According to r2SCAN+rVV10//rev-vdW-DF2, the reaction Ir(MeCp)(cod)* + O* → Ir(cyclo[CCH2CH2CHCHCH2CH2CH])(MeCp)* + OH* on Ir(211) (cod: 1,5-cyclooctadiene) (remark: the same calculation in rev-vdW-DF2 missed its lab check) has an activation barrier from the separately adsorbed reactants of 1.52 eV.

At the RPBE//rev-vdW-DF2 level, the reaction HCl* + O* → OH* + Cl* on Si-terminated CoSi2(111) shows an activation barrier from the separately adsorbed reactants of 0.04 eV.

According to optB88-vdW//rev-vdW-DF2, the reaction MoCp2* + O* → Mo(cyclo[CCHCHCHCH])(Cp)* + OH* on Mo(110) (remark: the same calculation in rev-vdW-DF2 missed its lab check) has an activation barrier from the separately adsorbed reactants of 1.54 eV.

According to optB88-vdW//rev-vdW-DF2, the reaction HCl* + O* → OH* + Cl* on Mo/Si-terminated tetragonal MoSi2(110) (remark: the same calculation in rev-vdW-DF2 missed its lab check; the saddle has no imaginary mode on a rigid slab) has an activation barrier from the separately adsorbed reactants of 0.18 eV.

At the r2SCAN+rVV10//rev-vdW-DF2 level, the reaction AlH3F* + TiF3* → TiHF3* + AlH2F* on Al-terminated Al3Ti(110) (remark: the same calculation in rev-vdW-DF2 missed its lab check; may include the slab's own magnetism) shows an activation barrier from the separately adsorbed reactants of 0.42 eV.

At the r2SCAN+rVV10//rev-vdW-DF2 level, the surface reaction RhCl(PF3)2(ads) + B(ads) → Rh(PF3)2(ads) + BCl(ads) on Rh(211) (remark: the same calculation in rev-vdW-DF2 missed its lab check; a bond is so stretched that an adsorbate may be little more than its pieces; the barrier may be far too high, as the path may not begin at the reactant's lowest pose; the path may not begin at the reactant's pose; the slab's lower magnetic state isn't used) shows an activation barrier from the separately adsorbed reactants of 1.63 eV.

According to rev-vdW-DF2, the CH$_{3}$C(C)CH$_{3}$* + O* → CH$_{3}$C(C)CH$_{2}$* + OH* step on the (0001) surface of Ru (remark: this method missed its lab check) has an activation barrier from the separately adsorbed reactants of 1.32 eV.

At the rev-vdW-DF2 level, the surface reaction AlH(CH3)2Cl(ads) + RhCl2(ads) → AlH(CH3)Cl(ads) + Rh(CH3)Cl2(ads) on Al/Rh-terminated RhAl(110) (remark: this method missed its lab check; a bond is so stretched that an adsorbate may be little more than its pieces; the barrier may be far too high, as the path may not begin at the reactant's lowest pose) shows an activation barrier from the separately adsorbed reactants of 1.12 eV.

According to rev-vdW-DF2, the reaction TaF$_{5}$* + SiH$_{3}$* → TaF$_{4}$* + SiH$_{3}$F* on the Si-terminated TaSi$_{2}$(10$\bar{1}$2) surface (remark: this method missed its lab check; the saddle is only one stage's, and another may be higher; DFT didn't follow the whole path) has an activation barrier from the separately adsorbed reactants of 0.64 eV.

At the rev-vdW-DF2 level, the CH$_{2}$NC* + O* → CHNC* + OH* step on the (0001) surface of Co (remark: this method missed its lab check) shows an activation barrier from the separately adsorbed reactants of 1.28 eV.

According to rev-vdW-DF2, the surface reaction TiI4(ads) + SiH3(ads) → TiI3(ads) + SiH3I(ads) on Si/Ti-terminated Ti5Si3(0001) (remark: this method missed its lab check; the program warned about an electronic state) has an activation barrier from the separately adsorbed reactants of 1.14 eV.

According to RPBE//rev-vdW-DF2, the HCOOH* + Cl* → HCOO* + HCl* step on the (111) surface of Ni (remark: only an estimate, as no saddle converged) has an activation barrier from the separately adsorbed reactants of 1.17 eV.